{"formula": "A15 SnTa3", "case": "(100) slab, Ta termination above Ta2Sn", "xc": "r2SCAN meta-GGA", "work function [eV]": 3.68}
{"formula": "Cu2GaInTe4", "sg": "I-42m, no. 121", "case": "(101) slab, In termination above Te, from the bulk band edges", "xc": "r2SCAN+rVV10", "ionization potential [eV]": 4.72}
{"formula": "rossite (CaV2O6·4H2O)", "case": "(010) slab, H termination above O (out of OH), H (out of OH), H and O", "xc": "r2SCAN meta-GGA", "calculated gap at face [eV]": 3.20}
{"formula": "Sr1.25Ba0.75SiO4", "sg": "Pnma, no. 62", "case": "substitutionally disordered alloy", "xc": "HSE06 hybrid DFT", "calculated band gap [eV]": 6.30}